Simulation summary

## TlNaI2 in #123
GGA-PBEsol results
cell parameter a: 4.054 angstrom
lattice parameter c: 8.174 angstrom
mass density: 5.948 g cm⁻³
mean NN distance: 3.497 angstrom

## CdZnCl4, ultrathin sheet
r²SCAN results
electron affinity: 3.60 eV